| Compound | System | Functional | Net p spin on the atom (in its PAW sphere) [electrons] |
|---|---|---|---|
| monoclinic hafnium dioxide | H_i-W_Hf pair, charge -1, spin 1, about C1 symmetry, nucleus: O with 3 Hf at 2.15 to 2.19 Å and 1 W at 2.28 Å, 2.28 Å from the atom with the most spin | HSE | 0.020 |